{"formula": "the gas-phase abstraction AlF3 + SiH3 → AlF2 + SiH3F", "xc": "ωB97X-D3(BJ)", "reaction entropy change ΔS at 298 K and a pressure of 1 bar [J/(mol K)]": 9.3, "ΔZPE of reaction [kJ/mol]": 7.2}
{"formula": "initially bare TiN(100), after replacing 1.4 N per nm² by 2 O each", "case": "removal of one surface atom as TiO(g), 0.71 nm² cell", "xc": "RPBE//r2SCAN+rVV10", "remark": "not checked against measurements; a rebuilt layer, which a real surface needn't reach; an upper bound", "E_removal (easiest site found, any ligands from the surface) [eV]": 5.80}
{"formula": "the gas-phase reaction SiH(NMe2)3 + NH3 → SiH(NH2)(NMe2)2 + HNMe2", "xc": "transition-state theory on CCSD(T)//PBE0-D3(BJ)", "remark": "not checked against measurements; the barrier from the reactants' complex may be much higher", "log10(k′/s⁻¹), with k′ the pseudo-first-order rate constant at 100 Pa co-reactant and 200 °C": -11.0, "log10(k′/s⁻¹), with k′ the pseudo-first-order rate constant at 100 Pa co-reactant and 300 °C": -8.8, "log10(k′/s⁻¹), with k′ the pseudo-first-order rate constant at 100 Pa co-reactant and 400 °C": -7.3}
{"formula": "gas-phase dissociation Rh(CO)(PMe3) → Rh(PMe3) + CO", "xc": "r2SCAN-D4//ωB97X-D3(BJ)", "remark": "not checked against measurements", "bond strength (BDE, 0 K) [eV]": 2.05}